N on the O site neighboring Sc on the Hf site in monoclinic HfO₂ in P2₁/c, #14 (charge +1, spin 1/2, on the O site with 3 Hf at a mean 2.08 Å, about C1 symmetry, nucleus: O with 2 Hf at 2.02 to 2.10 Å and 1 Sc at 2.10 Å, 2.63 Å from the atom with the most spin) was studied in HSE06, where its isotropic hyperfine parameter a for ¹⁷O equals -4.96 MHz, its ¹⁷O dipolar hyperfine coupling T (A∥ = a_iso + 2T) equals -3.96 MHz, its ¹⁷O NQCC equals 0.37 MHz, its quadrupole asymmetry parameter equals 0.19, its site spin magnetisation (Voronoi-cell integration) equals 0.025 electrons and its net s-electron spin within the atom's projector augmented-wave sphere equals 0.001 electrons.